hydroxylated m-HfO2(-111) with 2.3 terminal OH, 2.3 bridging OH and 2.3 H2O per nm², surface Hf atom (bonded to 8 O; 2.2 Å below the adsorbate-free surface's top heavy atom) beside reacted XeF2 (split into Xe (with no bond to the surface) and 2 × F (on Hf)), coverage 0.76 per nm²
functional: r2SCAN ΔSCF on r2SCAN+rVV10 geometries
remark: its lab check passed, but had no case like this; its calibration, in a metal, may not carry over; other products may be lower; less sure for a transition metal in a compound
EB(Hf 4f7/2) (adsorbate-free surface E_vac = 0, calibrated to one experimental line): 20.96 eV